Computed values

Calculations on WSeTe (space group P-3m1, trigonal) (C2/m-ordered, unlike-pair fraction 10%) with DFT (LDA) (remark: doubtful: it includes the strain energy of another functional's geometry) yield an energy relative to the C2/m order with 65% unlike pairs of 17.80 meV/atom.